Simulation summary

Task: estimate the DFT (r2SCAN) result for a dilute V solute in W (space group Pm-3n).
Answer: heat of solution of vanadium on the tungsten sublattice -0.22 eV, heat of solution of vanadium on the tungsten sublattice at the solubility limit 0.23 eV and ΔV per V-for-W substitution -2.4 Å^3